Task: estimate the HSE06 ΔSCF on r²SCAN+rVV10 geometries result for an O atom (bonded to C, and to 2 Hf of the surface) of intact adsorbed MeCHO on OH-terminated amorphous HfO<sub>2</sub> (6.7 OH nm⁻²) (coverage = 0.84/nm2) (remark: not checked against measurements; one small patch, and a learned potential made the glass; a bond of the surface opens).
Answer: core-level O 1s binding-energy shift (relative to O bonded to C in gaseous MeCHO) -2.53 eV

Task: estimate the LDA on r²SCAN+rVV10 geometries result for a freestanding (111)-oriented ZrO<sub>2</sub> thin film 5 cation layers thick, cut from the ferroelectric orthorhombic Pca2_1 phase (polar axis along c, 1 HCl adsorbed on each surface per 46 Å² cell) (remark: not checked against measurements).
Answer: energy of the parent bulk crystal relative to the bulk monoclinic (P21/c) phase 40.1 meV per cation